crystal, space group, method, result
PtMnLi4O6, C2, r²SCAN with spin–orbit coupling, "orbital moments (spins along [0.60 0 1], Mn) -0.014 μB"
SnMn4S8, R-3m, r²SCAN with spin–orbit coupling, "orbital moments (spins along c, Sn) 0.006 μB; orbital moments (spins along a, Sn) 0.006 μB"
Al2CoFe, P4/mmm, r²SCAN with spin–orbit coupling, "orbital moments (spins along c, Fe) 0.043 μB; orbital moments (spins along c, Co) 0.026 μB; orbital moments (spins along a, Fe) 0.044 μB; orbital moments (spins along a, Co) 0.030 μB"
AgMnBaAs2, I-4m2, r²SCAN with spin–orbit coupling, "orbital moments (spins along c, Mn) 0.012 μB; orbital moments (spins along c, As) 0.006 μB; orbital moments (spins along a, Mn) 0.015 μB; orbital moments (spins along a, As) 0.008 μB"
Co4FeMn3, P4/mmm, r²SCAN with spin–orbit coupling, "orbital moments (spins along c, Fe) 0.048 μB; orbital moments (spins along a, Fe) 0.047 μB"
CoPd2Pt9, P4/mmm, r²SCAN with spin–orbit coupling, "orbital moments (spins along c, Co) 0.039 μB; orbital moments (spins along c, Pd) -0.008 μB; orbital moments (spins along [110], Co) 0.041 μB; orbital moments (spins along [110], Pd) -0.014 μB"
GaFe14Mn, Cmmm, r²SCAN with spin–orbit coupling, "orbital moments (spins along b, Mn) 0.000 μB; orbital moments (spins along c, Mn) 0.003 μB"
WMnMgO6, P42nm, r²SCAN with spin–orbit coupling, "orbital moments (spins along c, Mn) -0.017 μB"
MnKFrBr4, P21/m, r²SCAN with spin–orbit coupling, "orbital moments (spins along [1 0 0.52], Mn) 0.015 μB; orbital moments (spins along b, Mn) 0.014 μB"
Co2La2P2N, C2/m, r²SCAN with spin–orbit coupling, "orbital moments (spins along b, P) 0.003 μB"
ZnFe2, P-3m1, r²SCAN with spin–orbit coupling, "orbital moments (spins along c, Fe) 0.048 μB; orbital moments (spins along a, Fe) 0.046 μB"
FeCo2Pt6, Fmmm, r²SCAN with spin–orbit coupling, "orbital moments (spins along b, Fe) 0.065 μB; orbital moments (spins along b, Co) 0.075 μB; orbital moments (spins along c, Fe) 0.063 μB; orbital moments (spins along c, Co) 0.027 μB"
TiNiSi-type NiMnGe, -, r²SCAN with spin–orbit coupling, "orbital moments (spins along b, Mn) 0.013 μB; orbital moments (spins along a, Mn) 0.015 μB"
Sc2WMn3, C2/m, r²SCAN with spin–orbit coupling, "orbital moments (spins along [301], Sc) -0.011 μB; orbital moments (spins along [301], W) 0.024 μB; orbital moments (spins along b, Sc) 0.004 μB; orbital moments (spins along b, W) 0.028 μB"
TiMnTe3, R-3, r²SCAN with spin–orbit coupling, "orbital moments (spins along c, Mn) 0.032 μB; orbital moments (spins along c, Ti) -0.012 μB; orbital moments (spins along a, Mn) 0.037 μB"
Rh3FeTi8, P4/mmm, r²SCAN with spin–orbit coupling, "orbital moments (spins along c, Fe) 0.020 μB; orbital moments (spins along a, Fe) 0.019 μB"
Cu2Pd8Rh, C2/m, r²SCAN with spin–orbit coupling, "orbital moments (spins along [1 0 −0.47], Rh) 0.101 μB; orbital moments (spins along [1 0 −0.47], Cu) 0.004 μB; orbital moments (spins along b, Rh) 0.085 μB"
Zn2Ni6Mn, Fmmm, r²SCAN with spin–orbit coupling, "orbital moments (spins along c, Mn) 0.018 μB; orbital moments (spins along a, Mn) 0.019 μB"
IrFeCr, P-6m2, r²SCAN with spin–orbit coupling, "orbital moments (spins along c, Fe) 0.085 μB; orbital moments (spins along a, Cr) 0.019 μB"
FeBaB, P4/nmm, r²SCAN with spin–orbit coupling, "orbital moments (spins along c, Ba) -0.001 μB; orbital moments (spins along c, Fe) 0.010 μB; orbital moments (spins along a, Ba) 0.004 μB"
RuFeMn2, F-43m, r²SCAN with spin–orbit coupling, "orbital moments (spins along [1 −1 −1], Fe) 0.065 μB; orbital moments (spins along [1 −1 −1], Ru) 0.021 μB; orbital moments (spins along [110], Fe) 0.063 μB; orbital moments (spins along [110], Ru) 0.005 μB"
Mn2CaSr3O5S2, I-4m2, r²SCAN with spin–orbit coupling, "orbital moments (spins along [1 −1 0], Mn) -0.001 μB"
Mn2NbHf, I4/mmm, r²SCAN with spin–orbit coupling, "orbital moments (spins along c, Mn) -0.013 μB; orbital moments (spins along a, Mn) -0.007 μB"
Pt6NiFe2, Fmmm, r²SCAN with spin–orbit coupling, "orbital moments (spins along c, Fe) 0.062 μB; orbital moments (spins along c, Ni) -0.001 μB; orbital moments (spins along a, Fe) 0.062 μB; orbital moments (spins along a, Ni) 0.003 μB"
Ir2NiCo, Cm, r²SCAN with spin–orbit coupling, "orbital moments (spins along [1 0 0.84], Co) 0.064 μB; orbital moments (spins along [1 0 0.84], Ni) 0.016 μB; orbital moments (spins along [−0.13 0 1], Co) 0.097 μB; orbital moments (spins along [−0.13 0 1], Ni) 0.023 μB"
VMnPd2, P4/mmm, r²SCAN with spin–orbit coupling, "orbital moments (spins along c, Mn) 0.012 μB; orbital moments (spins along c, Pd) 0.012 μB; orbital moments (spins along a, Mn) 0.009 μB; orbital moments (spins along a, Pd) 0.016 μB"
V2Ti, P63/mmc, r²SCAN with spin–orbit coupling, "orbital moments (spins along c, Ti) -0.008 μB"
Ga2FeTi2, I41/amd, r²SCAN with spin–orbit coupling, "orbital moments (spins along c, Fe) 0.019 μB; orbital moments (spins along a, Ti) -0.007 μB; orbital moments (spins along a, Fe) 0.019 μB"
SnMnLi2O4, I-4m2, r²SCAN with spin–orbit coupling, "orbital moments (spins along c, Mn) 0.003 μB; orbital moments (spins along [110], Mn) 0.002 μB"
Mn2Fe4GeSi, R-3m, r²SCAN with spin–orbit coupling, "orbital moments (spins along a, Mn) 0.013 μB; orbital moments (spins along [0.50 1 0.10], Mn) 0.011 μB"
Fe2Sr2Ge2C, C2/m, r²SCAN with spin–orbit coupling, "orbital moments (spins along [1 0 0.96], Fe) 0.054 μB; orbital moments (spins along [1 0 0.96], Ge) 0.000 μB; orbital moments (spins along b, Fe) 0.034 μB; orbital moments (spins along b, Ge) 0.004 μB"
Co6WV, P-6m2, r²SCAN with spin–orbit coupling, "orbital moments (spins along c, W) 0.000 μB; orbital moments (spins along a, W) 0.009 μB"